DFT results

When the (001) surface of Au1 P1 Sr1 (space group P2₁3, no. 198) (thickness t = 6.5 Å) is calculated with HSE06, the E_vac − E_VBM is 3.8 eV.

When the (112̄0) surface of Ca1 Cl6 Sb1 Tl1 (space group P312, no. 149) (thickness t = 10.5 Å) is calculated with HSE06, the E_vac − E_VBM is 7.3 eV.

We ran vdW-DF3-opt2 on the (010) surface of YTaN2O (space group Pmc21) (12.2 Å film) and found that its E_vac − E_VBM is 5.3 eV.

When the (100) surface of Ca1 Mg1 Sb2 (space group Pmmn, no. 59) (thickness t = 8.7 Å) is calculated with HISS, the E_vac − E_VBM is 4.1 eV.

When the (112̄0) surface of Ba1 Br1 P1 Sr1 (space group R3m, no. 160) (thickness t = 4.5 Å) is calculated with PBEsol, the E_vac − E_VBM is 3.2 eV.

We ran r2SCAN on the (010) surface of CdHgZn3Te5 (space group Cm) (8.8 Å film) and found that its E_vac − E_VBM is 5.4 eV.

We ran BEEF-vdW on the (110) surface of half-Heusler TiRhSb (space group F4̄3m, no. 216) (thickness t = 10.7 Å) and found that its E_vac − E_VBM is 4.4 eV.

We ran r2SCAN+D3(BJ)-ATM on the (100) surface of Ag3AsS4 (space group Pmn21) (15.5 Å film) and found that its E_vac − E_VBM is 5.9 eV.

We ran PBE0@PBE on the (110) surface of lithium metasilicate (space group Cmc2₁, no. 36) (thickness t = 14.0 Å) and found that its E_vac − E_VBM is 7.4 eV.

We ran HSE06+D3 on a two-dimensional crystal of Ga1 Se2 (space group P1̄, no. 2) (1-layer slab) and found that its E_vac − E_VBM is 5.2 eV.

When the (010) surface of As1 Cs2 Tl1 (space group Amm2, no. 38) (thickness t = 5.6 Å) is calculated with HSE06, the E_vac − E_VBM is 1.8 eV.

When the (11-20) surface of CdZn3Se2Te2 (space group P3m1) (10.5 Å film) is calculated with r2SCAN, the E_vac − E_VBM is 5.5 eV.

We ran HSE06 on a two-dimensional crystal of Cl1 Rh1 Te1 and found that its E_vac − E_VBM is 6.4 eV.

We ran OFR2 on a two-dimensional crystal of Au2 F8 Sn1 (space group P1̄, no. 2) (number of layers: 2) and found that its E_vac − E_VBM is 8.7 eV.

When the (110) surface of Li2CaBr4 (space group C2/m) (16.2 Å film) is calculated with PBEsol+D3(BJ), the E_vac − E_VBM is 6.8 eV.

When the (100) surface of Cd3 Mg2 Se2 Te3 (space group I4̄m2, no. 119) (thickness t = 6.7 Å) is calculated with WC, the E_vac − E_VBM is 5.6 eV.

We ran PBEsol on the (010) surface of Hg2 Mg1 S1 Se2 (space group Cmc2₁, no. 36) (thickness t = 3.6 Å) and found that its E_vac − E_VBM is 5.6 eV.

We ran HSE06 on the (112̄0) surface of zinc telluride (space group P6₄22, no. 181) (thickness t = 11.4 Å) and found that its E_vac − E_VBM is 5.3 eV. Experimentally, ZnTe (cubic) has an ionisation energy of 5.76 eV (298 K, photoelectric threshold).

We ran TASK on a sheet of MgCd2Cl6 (space group C2/m) (1 layer) and found that its E_vac − E_VBM is 8.6 eV.

We ran r2SCAN on the (010) surface of Cu2 Hf1 Rb2 Te4 (space group C2/m, no. 12) (thickness t = 8.3 Å) and found that its E_vac − E_VBM is 4.1 eV.

When the (010) surface of copper germanate (space group P2₁/c, no. 14) (thickness t = 13.5 Å) is calculated with r2SCAN+D3(BJ), the E_vac − E_VBM is 6.9 eV.

When the (001) surface of Cs2 Se4 Tl1 V1 (space group I4̄2m, no. 121) (thickness t = 11.5 Å) is calculated with PBEsol, the E_vac − E_VBM is 4.9 eV.

We ran mBEEF on the (100) surface of Hg2 S1 Te2 Zn1 (space group I4̄m2, no. 119) (thickness t = 6.5 Å) and found that its E_vac − E_VBM is 5.3 eV.

When the (112̄0) surface of As1 Ga1 In1 N1 (space group R3m, no. 160) (thickness t = 3.7 Å) is calculated with HISS, the E_vac − E_VBM is 6.0 eV.